compound & space group & system & method & remark & result \\
\hline
wurtzite-structure Al$_{0.67}$Sc$_{0.33}$N with 12.5% of its cation sites occupied by Gd & - & stress-free, single Al$_{26}$Sc$_{16}$Gd$_{6}$N$_{48}$ special quasirandom structure, collective polarization reversal through the hexagonal-BN-like intermediate & DFT (PBEsol) & not checked against measurements & switching barrier 78.3 meV per formula unit; energy of the reversed state relative to the start, with the dopants left in place 9.5 meV per formula unit \\
IGZO & P2/m, No. 10 & defect pair of substitutional silicon on the gallium site and a zinc vacancy, Ga and Zn ordered in rows, charge 0, spin 1/2, about C1 symmetry, nucleus: In with 6 O at 2.10 to 2.28 Å, 4.59 Å from the atom with the most spin & DD-PBE0 on HSE06 geometries & this charge is never the stable one; the isotropic part lacks core polarization & isotropic ¹¹⁵In hyperfine coupling a -13.2 MHz; axial ¹¹⁵In hyperfine coupling b (A∥ = a + 2b) 0.43 MHz \\
formation of CH$_{3}$CH(CH$_{3}$)O* and SiCl* from SiClOCH(CH$_{3}$)$_{2}$* on (021)-oriented C49-TiSi$_{2}$ with silicon termination (axis convention a < c < b) & - & - & harmonic transition-state theory on rev-vdW-DF2 & this method missed its lab check on barriers & log10 of the forward rate constant in s⁻¹ (200 °C) 8.5; log10 of the forward rate constant in s⁻¹ (300 °C) 9.2; log10 of the forward rate constant in s⁻¹ (400 °C) 9.7; log10 of the backward rate constant in s⁻¹ (300 °C, per site at unit coverages) 3.1 \\
substrate-free ZrO$_{2}$ film with a thickness of 3 cation layers, cut parallel to the (111) plane of the polar Pca21 crystal & - & uncapped clean surfaces, c-axis polar & one-shot HSE06 on r2SCAN+rVV10 orbitals and geometries & not checked against measurements; includes the effect of the field from its faces' net charge & excess energy per surface area (mean of both faces, relative to the crystal) 1.193 J/m²; energy relative to the bulk monoclinic (P21/c) phase 630.1 meV per cation \\